1. Y13N15 in No. 129: r²SCAN computed band gap 0.4 eV
2. AlBe2SbTe2 in No. 36: HSE06 computed band gap 2.1 eV
3. Al4Ni3Mn in No. 166, neutral vacancy on the Mn sublattice, Mn-rich: r²SCAN formation energy -0.2 eV
4. cesium nitrate (CsNO3) in No. 160, (11-20) face: r²SCAN surface energy 0.2 J/m2
5. Ga26MgN27 in No. 216, neutral vacancy on the N sublattice, N-rich: r²SCAN formation energy 1.1 eV
6. CaMg3Te4O12 in No. 2: r²SCAN volume per atom 13 Å3/atom
7. Al16O23 in C2: r2SCAN+rVV10 volume per atom 9 Å3/atom
8. CaYFeNbO6 in P21, neutral Nb vacancy: r²SCAN change in total cell magnetization due to one vacancy 0.20 μ_B
9. W2Si in P42/mnm, (100) surface: r²SCAN surface energy 2.3 J/m2
10. Na2Bi2Ti3O10 in Pc: r2SCAN+rVV10 electron effective mass m* 1.54 m₀
11. Al19Co8Li9(11-24) in No. 162, non-spin-polarized: r²SCAN surface energy 1.4 J/m2
12. Al5Cu3Ni4MnTi(11-20) in No. 160: RPBE RPBE molecular adsorption energy of NH3 -1.02 eV
13. HoNdB2N4(10-11) in No. 155: r²SCAN surface energy 1.5 J/m2
14. Pb26RbSe26F in No. 160: HSEsol computed band gap 0.8 eV
15. MgCuAgSiTe4 in No. 7: r2SCAN+rVV10 E_f -0.3 eV per atom
16. Au5Ta6C4 in No. 156: r²SCAN bulk modulus B0 219 GPa
17. SnAs2O7 in No. 5: r²SCAN ρ_calc 4.73 g/cc, energy relative to competing phases 22 meV per atom, atomisation energy per atom 4.32 eV per atom
18. calcite-type gallium borate, neutral vacancy on the O sublattice, O-rich: HSE06 formation energy 6.2 eV
19. potassium permanganate (KMnO4) in No. 62: r2SCAN+U+rVV10 E_f -1.3 eV per atom [measured: formation enthalpy = -813.4 kJ/mol (298 K)]
20. HfScC2(10-14) in No. 166: the study of adsorption in HSE06+D4 (starting from r2SCAN's structures) E_ads(H) from HSE06+D4 -1.82 eV
21. Al8AcBa3 in No. 51: r²SCAN E_f -0.3 eV per atom
22. thallium perrhenate (TlReO4) in No. 141: r²SCAN total magnetic moment per atom 0.0 μB per atom
23. NbCoO4 in No. 12: r²SCAN ρ_calc 5.10 g/cc, energy relative to competing phases 38 meV per atom, atomisation energy per atom 5.95 eV per atom
24. Sc5Te4Se4 in No. 13: r2SCAN+rVV10 total magnetic moment per atom 0.0 μB per atom